First-principles data

| Compound | Symmetry | Case | Functional | Remark | Solution energy (without zero-point energy) [eV] | Solution energy (with zero-point energy from r2SCAN) [eV] |
|---|---|---|---|---|---|---|
| TaC (tantalum monocarbide) | Fm-3m, No. 225 | one P atom captured by the C monovacancy, P coordinated by 6 Ta, vacancy formation energy included, P referenced to P2 gas and removed C to elemental C | r2SCAN+rVV10 on rescaled r2SCAN geometries | not checked against measurements | 1.06 | 1.11 |